DFT results

Bi2Li9Sb (Immm) by BLYP => hole eff. mass (directional harmonic avg.) 0.264 m_0, GH 18.91 GPa, VRH Young's modulus 46.16 GPa, max. Γ phonon freq. (computed cell) 361.5 cm-1, energy of mixing ΔE_mix (reference states: Li3Bi and Li3Sb, both in space group Fm-3m) 1.107 meV per atom, ν (Hill average) 0.221